First-principles data

cubic silicon (Fd-3m), cleavage fracture on a (111) plane decorated with Ti_Si substitutional defects, Ti areal density 1.95 nm⁻², i.e. 1 per 4 in-plane primitive cells, uncharged cell, interlayer spacing 2.36 Å at the cut by DFT (r2SCAN) (remark: on a k-mesh that may miss the band edges) → calculated band gap at a rigid opening of 2.2 Å 0.00 eV
amorphous oxide with a metal composition of In:Ga:Zn = 5:1:6, In atom (with a share of the trapped electrons; neighbours O at 2.03, 2.04, 2.21 and 2.26 Å; nearest metal Zn at 3.10 Å; 2.18 Å from the defect) at an O vacancy (charge 0; the missing O was bonded to 4 In; nearest metals In at 1.5 Å, In at 2.1 Å, In at 2.2 Å, In at 2.6 Å and Zn at 3.7 Å) by LAK ΔSCF on r²SCAN geometries (remark: not checked against measurements; a learned potential made the glass) → In 3d BE shift vs. mean In BE of the defect-free film 0.16 eV
pristine ruthenium (0001) substrate, C atom (in CH3In; bonded to 3 H and In) of reacted InMe3 (split into CH3In (on Ru) and 2 × CH3 (on Ru)), surface coverage 0.99 nm⁻² by PBEsol ΔSCF on r²SCAN+rVV10 geometries (remark: its lab check passed, but had no case like this; other products may be lower; the hole is probably overscreened in this small cell; a charge-transfer final state, so the main line may lie higher) → Fermi-referenced C 1s XPS binding energy calibrated to a single measured peak 283.83 eV
the reaction Mo((CH3)3CN)2Cl2(g) + 2 AlH3(N(CH3)3)(g) → Mo(s) + 2 AlCl(g) + 3/2 CH3C(CH2)CH3(g) + 2 N(CH3)3(g) + 2 HCN(g) + 5 H2(g) by optB88-vdW//rev-vdW-DF2 (remark: this method missed its lab check, putting depositions too far uphill) → ΔE_elec of reaction 6.97 eV, reaction free energy at 200 °C with each gas at 1 bar -0.29 eV, reaction free energy at 300 °C with each gas at 1 bar -1.61 eV, reaction free energy at 400 °C with each gas at 1 bar -2.94 eV
heavily Si-doped GaN (P6₃mc) at a doping level of 9.2×10²⁰ cm⁻³ (2.08% of Ga replaced), neutral dopants in a periodic supercell, undoped r2SCAN lattice parameters, without SOC by LAK on r²SCAN geometries (remark: not checked against measurements) → rigid-band EF − E_CBM of the pure host at equal electron concentration 1.134 eV, rigid-band density of states at the Fermi level of the undoped host at the same electron concentration 1.7e+21 per eV per cm³
ZrSiO4 (I41/amd), vacancy of Si, charge -1, spin 1/2, about C1 symmetry, nucleus: O with 2 Zr at 1.95 to 1.96 Å, 2.52 Å from the atom with the most spin by hybrid DFT (HSE06) (remark: the state is in doubt) → ¹⁷O A-tensor eigenvalue of smallest magnitude -10.5 MHz, ¹⁷O HFC principal value Aii (second largest in magnitude) -10.6 MHz, largest-magnitude principal value of the ¹⁷O hyperfine tensor -24.7 MHz, core correction A1c to the ¹⁷O Fermi-contact hyperfine coupling 3.57 MHz
reaction Co(acac)* → Co(CH3C(O)CHC(CH2)O)* + H* on Co/Si-terminated CoSi(100), acac: acetylacetonate by harmonic transition-state theory on r²SCAN+rVV10//rev-vdW-DF2 (remark: the same calculation in rev-vdW-DF2 missed its lab check on barriers; the energy of spin polarization is rev-vdW-DF2's; the slab's lower magnetic state isn't used) → log10 k_fwd (s⁻¹) at 200 °C 5.4, log10 k_fwd (s⁻¹) at 300 °C 6.7, log10 k_fwd (s⁻¹) at 400 °C 7.5, log10(k_rev/s⁻¹) at 300 °C, per site at unit coverages 6.7
magnesium- and tantalum-codoped wurtzite GaN, with 16.7% and 8.33% of cation sites occupied, respectively, zero pressure, one Ga36Mg8Ta4N48 SQS by hybrid DFT (HSE06) (remark: not checked against measurements) → c-axis longitudinal acoustic velocity with piezoelectric stiffening 7.31 km s⁻¹
an isolated pair of neutral Sb and Lu atoms, lowest electronic state found, spin-unrestricted by scalar-relativistic r²SCAN → net number of unpaired spins at a separation of 0.9 Å 2, net number of unpaired spins at a separation of 1 Å 2, net number of unpaired spins at a separation of 1.1 Å 2, net number of unpaired spins at a separation of 1.2 Å 2, net number of unpaired spins at a separation of 1.3 Å 2, net number of unpaired spins at a separation of 1.4 Å 2
B4C (Cm), interstitial Co by r²SCAN with HSE06 band edges (remark: a lower state may be missing; less sure for a partly filled d or f shell; the host's gap may be too narrow) → trap level Et − Ev (+/2+) 0.52 eV, trap depth Ec − Et (+/2+) 3.28 eV, trap level Et − Ev (0/+) 1.58 eV, trap depth Ec − Et (0/+) 2.22 eV, trap level Et − Ev (-/0) 2.45 eV, trap depth Ec − Et (-/0) 1.34 eV
*SiCl3F → *SiCl2F + *Cl on NbSi2(10-12) (Si-terminated) by harmonic transition-state theory on RPBE//rev-vdW-DF2 (remark: the reactant is unbound in this method, so this means little) → log10 k_fwd (s⁻¹) at 200 °C 4.5, log10 k_fwd (s⁻¹) at 300 °C 5.9, log10 k_fwd (s⁻¹) at 400 °C 6.8
V_O with added N near the a-Al2O3/a-InGaZn4O7 interface, 1.0 Å from interface 1 on the amorphous InGaZn4O7 side by DFT (r2SCAN) (remark: one site in one model; includes a wider rearrangement of the stack; not checked against measurements) → binding energy of N relative to a free N atom (positive if bound), charge state +1 before and after binding 4.06 eV
gallium arsenide, vacancy–C defect pair (VAs–CAs), charge +2, atom: C with 4 Ga at 1.98 to 2.09 Å, part of the defect by PBEsol ΔSCF on r²SCAN geometries (remark: such values missed their lab check; one k-point can split like atoms by about 0.3 eV) → ΔEB(C 1s) relative to C_As (q = -1) 0.72 eV
clean (110) face of AlAs, reaction Al(CH3)3(g) → Al(CH3)2* + CH3* (dissociative adsorption; Al(CH3)2 goes to the As atom and CH3 to the Al atom) at two bonded surface atoms (bare Al and bare As), in-plane supercell area 1.36 nm² by HSE06-D3(BJ)//r²SCAN+rVV10 (remark: not checked against measurements) → adsorption energy prior to reaction, negative for binding -1.82 eV, reaction energy from separated reactants to product -1.84 eV
OH-terminated amorphous HfO2 (6.7 OH nm⁻²), reaction HfCl4 → HfCl3* + Cl* at a full inhibitor layer of butanethiol (bound by BuSH + OH* → C4H9S* + H2O; 3.3 per nm²), at a gas pressure of 10 Pa, in a 1.19 nm² simulation cell by transition-state theory on rev-vdW-DF2//r²SCAN+rVV10 (remark: not checked against measurements; an unconfirmed saddle; one patch of a glass that a learned potential made; with estimated vibrations) → log10 of the forward rate constant from the adsorbed state (s⁻¹) at 250 °C 5.2
gaseous SiFBrI, name: bromofluoroiodosilyl radical by PBE0-D3(BJ)//ωB97X-D3(BJ) → IE_ad 7.81 eV
gaseous Mo(N2), name: (dinitrogen)molybdenum by ωB97M-V without VV10//ωB97X-D3(BJ) (remark: not checked against measurements) → α_iso (static, electronic) 14.7 Å^3
cubic Ni2ZnGe (Fm-3m), r2SCAN-relaxed structure by r²SCAN with spin–orbit coupling + Boltzmann transport with a constant mean free path (remark: the same calculation in r2SCAN missed its lab check) → weak-field ordinary Hall coefficient at 295 K 0.502 ×10⁻¹⁰ m³/C
gas-phase ion-pair formation e⁻ + EtCOOH → C2H5⁺ + HOCO⁻ + e⁻, parent molecule: propionic acid by PBE0-D3(BJ)//ωB97X-D3(BJ) (remark: not checked against measurements) → 0 K thermochemical limit for the reaction 10.79 eV
amorphous oxide with a metal composition of In:Ga:Zn = 2:1:1, In atom (neighbours O at 2.10, 2.15, 2.19, 2.38 and 2.56 Å; H at 1.90 Å; nearest metal In at 3.02 Å; 1.9 Å from the defect) at interstitial H (charge -1; as H on metal; nearest metals In at 1.9 Å, In at 2.0 Å, Ga at 3.2 Å, Ga at 3.3 Å and In at 3.3 Å) by LAK ΔSCF on r²SCAN geometries (remark: not checked against measurements; a learned potential made the glass; usually not the lowest form at this charge; without the cell's charged background, about 0.2 eV higher per unit of positive charge) → In 3d BE shift vs. mean In BE of the defect-free film 0.28 eV
oxidation of the Si–Ge bond in the SiGe cluster model SiF3-GeH3 by HO2⁻ in water, 1 M etchant, +3 explicit H2O, multi-step oxidation by ωB97M-V/C-PCM//B3LYP-D4 (remark: this method missed its lab check) → Gibbs free energy of the reactant complex relative to the separated reactants at 25 °C 17.0 kJ mol⁻¹, G(adduct intermediate) − G(separated reactants) at 25 °C -65.6 kJ mol⁻¹, relative free energy ΔG of transition state 2 (H transfer accompanying Ge–O formation and rupture of Si–Ge and O–O) at 25 °C with the separated reactants taken as zero -22.8 kJ mol⁻¹, relative free energy of the product complex (PC) at 25 °C, with the sum of the isolated reactants set to zero -534.2 kJ mol⁻¹
the gas-phase dissociative ionization e⁻ + ZrCl3(OAc) → ZrCl2(OAc)⁺ + Cl + 2 e⁻ by ωB97M-V//ωB97X-D3(BJ) (remark: not checked against measurements) → 0 K thermochemical limit for the reaction 11.44 eV
cubic iridium (Fm-3m), suspended (111)-oriented film, 0.67 nm in thickness,, slab of 3 atomic layers, ordered H adlayer (7.8 atoms/nm²) on the top surface by PBEsol on rescaled r²SCAN geometries → electronic density of states D(EF) per atom of the conducting material 0.969 states/(eV atom)
amorphous InGaZnO4 (cooled at 270 K/ps), O atom (bonded to 4 In at 2.15 to 2.21 Å), defect-free, quenched sample 8 by r²SCAN with semicore states (remark: such values missed their lab check; a learned potential made the glass) → NQCC C_Q for ¹⁷O -1.66 MHz